LiSn4Se8 (F-43m); r2SCAN+rVV10; magnetic moment per atom: 0.0 μB/atom
PbIn2S4 (Pnma); r2SCAN+rVV10; magnetic moment per atom: 0.0 μB/atom
niobium dioxide chloride (P21/m); r2SCAN+D4; magnetic moment per atom: 0.0 μB/atom
PtGa2Cl6 (Fm-3m); rev-vdW-DF2; magnetic moment per atom: 0.0 μB/atom